formula & method & C-C bond length within the adsorbate [Å] & longest Zr-I bond length within the adsorbate [Å] \\
\hline
Zr(C2H5)I3 adsorbed on Al-terminated D023-ZrAl3(110) & rev-vdW-DF2 & 1.54 & 2.98 \\